Crystal, Case, Functional, Remark, Result
(001)-oriented polar orthorhombic Hf0.5Zr0.5O2 (space group Pca2_1) between short-circuited oxygen-terminated RuO2(100) electrodes, "8 cation planes thick, ordered alloy, rutile RuO2 strained to fit the film, abrupt single-domain model, polarization counted from cubic fluorite, with 1/2 O added and 1/2 H added for each outermost cation at its top interface, polarized toward the top interface", spin-polarized r2SCAN+rVV10 on geometries relaxed without spin, the same calculation in HSE06 missed its lab check; sensitive to spin, Schottky barrier for electrons ΦBn (P away from the contact) 3.78 eV; electron injection barrier at the electrode to which the polarization points 3.86 eV; EF − EV at the interface that the polarisation points away from 0.88 eV; p-type Schottky barrier with polarisation pointing towards the interface 0.80 eV
amorphous Ga-Zn oxide (Ga:Zn = 2:1), "O atom (bonded to 3 Ga and 1 Zn; to 2 Ga and 1 Zn without the defect; 1.76 Å from the defect) at an O vacancy holding one H (charge -1; as H on metal; the missing O was bonded to 3 Ga; nearest metals Ga at 1.5 Å, Ga at 2.0 Å, Zn at 2.7 Å, Ga at 2.8 Å and Zn at 3.4 Å)", DFT-r2SCAN, such values missed their lab check; a learned potential made the glass; metals trap two of the electrons, C_Q(¹⁷O) 2.76 MHz; ηQ 0.84